At the rev-vdW-DF2 level, PtTa2S6 (C2/m) shows a crystallographic density D_x of 7.46 g/cm^3, an energy relative to competing phases of 45 meV per atom and a DOS at the Fermi level of 0.05 per eV per atom.
At the r2SCAN level, NbK3S4 (I-43m) shows a formation energy per atom of -1.43 eV per atom.
At the PBE level, C14 Laves phase Mg2Dy (P63/mmc) shows a bulk modulus B of 43 GPa.
At the r2SCAN+rVV10 level, CrBrCl (Cmc21) shows a formation energy per atom of -1.21 eV per atom.
At the HSE06 level, Zr3ScCl4 (R-3m) shows a theoretical energy gap of 0.43 eV.
At the r2SCAN level, MnCo2O4 (Imma) shows a formation energy per atom of -1.57 eV per atom.
According to r2SCAN, Li6MgPb2 (P3m1) (no spin) has a G-modulus of 25 GPa and an E of 58 GPa.
According to r2SCAN+U fit to orders, KVCl3 (P63/mmc) (transition: Néel) has a Curie-Weiss temperature from energy mapping of -535 K.
According to r2SCAN, Ni2MnZr (Fm-3m) has a crystallographic density D_x of 7.57 g/cm^3, an energy relative to competing phases of 63 meV per atom, a cohesive energy of 4.87 eV per atom and a DOS at the Fermi level of 0.87 per eV per atom.
According to PBE, NaAgZr2F11 (P-1) has a maximum local magnetic moment of 0.57 Bohr magnetons, a μ_0M_s of 0.05 T and an energy advantage of parallel spin alignment over the best alternative arrangement of 0.0 meV per magnetic atom.
According to r2SCAN, K2SnIrO6 (Fm-3m) has a formation energy per atom of -1.39 eV per atom.
According to r2SCAN, GdOF (C2/m) has a magnetic moment per atom of 0.00 μ_B/atom.